Calculated properties

ωB97M-V//ωB97X-D3(BJ) gives gaseous TiCl3(PMe3) (name: trichloro(trimethylphosphine)titanium) (remark: not checked against measurements) an IE_ad of 7.11 eV.
PBE0-D3(BJ)//ωB97X-D3(BJ) gives gaseous ScCl (name: scandium monochloride) (remark: not checked against measurements; a ground state's spin is unsure) an IE_ad of 6.42 eV, a vertical first electron affinity of 1.04 eV and an adiabatic electron affinity EA_ad of 1.14 eV.
PBE0-D3(BJ)//ωB97X-D3(BJ) predicts that gaseous BH(NMe2)2 (name: bis(dimethylamino)borane) (remark: not checked against measurements) has an IE_ad of 7.45 eV.
ωB97M-V//ωB97X-D3(BJ) gives gaseous AlHI (name: hydridoiodoaluminium) an IE_ad of 7.04 eV.
B2GP-PLYP-D3(BJ)//ωB97X-D3(BJ) gives gaseous GeBr2I2 (name: dibromodiiodogermane) (remark: not checked against measurements) an IE_ad of 9.32 eV and an adiabatic electron affinity EA_ad of 2.45 eV.
CCSD(T)//ωB97X-D3(BJ) predicts that gaseous CoOCl (name: chlorooxocobalt) (remark: not checked against measurements; a ground state's spin is unsure; spin-contaminated) has an IE_ad of 10.93 eV.
PBE0-D3(BJ)//ωB97X-D3(BJ) gives gaseous ZnMeBr (name: bromo(methyl)zinc) (remark: not checked against measurements) an IE_ad of 10.02 eV, an adiabatic electron affinity EA_ad of 0.30 eV and a vertical photodetachment energy of the anion of 1.34 eV.
B2GP-PLYP-D3(BJ)//ωB97X-D3(BJ) gives gaseous n-C3F7 (name: heptafluoropropyl radical) an IE_ad of 9.19 eV and an adiabatic electron affinity EA_ad of 1.90 eV.
ωB97M-V//ωB97X-D3(BJ) gives gaseous WF4(NHtBu) (name: (tert-butylamido)tetrafluorotungsten) (remark: not checked against measurements) an IE_ad of 7.96 eV.
r2SCAN-D4//ωB97X-D3(BJ) predicts that gaseous HMe-amd (name: N,N'-dimethylacetamidine) has an IE_ad of 7.59 eV.
CCSD(T)//ωB97X-D3(BJ) predicts that gaseous TiF2(OH) (name: difluoro(hydroxo)titanium) (remark: not checked against measurements) has an IE_ad of 8.64 eV and a vertical first electron affinity of 0.60 eV.
r2SCAN-D4//ωB97X-D3(BJ) predicts that gaseous 1-C4H8 (name: 1-butene) has an IE_ad of 9.13 eV.